| crystal | symmetry | functional | bulk modulus [GPa] |
|---|---|---|---|
| tetragonal Co5AlIn2 | I4/mmm, no. 139 | DFT-PBEsol | 169 |
| rhombohedral CdIn4P4Se | R3m, no. 160 | DFT-PBEsol | 64 |
| trigonal HgZn5S3Te3 | P3m1, no. 156 | DFT-PBEsol | 56 |
| rhombohedral CdSn2As2 | R-3m, no. 166 | hybrid DFT (HSE06) | 54 |
| cubic LiTaRuSi | F-43m, no. 216 | DFT-PBEsol | 202 |
| HfTi2In3 | P-3m1 | PET-OMat-S (machine-learned potential) | 87 |
| tetragonal TaPd4 | I4/m, no. 87 | DFT-PBEsol | 226 |
| rhombohedral ScInS2 | R-3m, no. 166 | DFT-PBEsol | 54 |
| orthorhombic HfIrCu | Cmcm, no. 63 | PET-OMAD-S (machine-learned potential) | 190 |
| rhombohedral ordered Ga0.875Al0.125As0.875P0.125 | R3m, no. 160 | PET-MAD-S 1.6+D3(BJ) (machine-learned potential) | 68 |
| hexagonal AuIrO2 | P63/mmc, no. 194 | DFT-PBEsol | 198 |
| cubic Hf2MoFe | Fm-3m, no. 225 | hybrid DFT (HSE06) | 165 |
| In3GaTe2S2 | Cm | rVV10 | 25 |
| tetragonal ZrTi2Cu | P4/mmm, no. 123 | DFT-PBEsol | 121 |
| Ba3GeO5 | P-43m | rigid-ion Morse (force field) | 57 |
| tetragonal TiCoAl | I4mm, no. 107 | DFT-PBEsol | 155 |